With ωB97M-V//r2SCAN+rVV10, we obtain for Cl$_{2}$ adsorbed on an α-cristobalite SiO$_{2}$(101) slab carrying 4.9 Si-CH$_{3}$ per nm² (molecular adsorbate, areal density 0.61 nm⁻²) (remark: not checked against measurements; at best metastable, as a reacted form is lower in r2SCAN+rVV10) an E$_{ads}$ (negative for stable adsorption) of -0.25 eV.